First-principles data

Formula  Method  Result
Ti-adjacent fourfold vacancy in the HfO₂ lattice at a Δμ(O) of −3.8 eV  VASP (PBEsol, Makov-Payne)  lattice relaxation energy for the first electron 1.00 eV; vertical trap depth of the first electron 2.70 eV
Al-adjacent fourfold vacancy in the ZrO₂ lattice at a Δμ(O) of −1 eV  VASP (PBEsol, Makov-Payne)  lattice relaxation energy for the first electron 1.07 eV; effective correlation energy U 0.0433 eV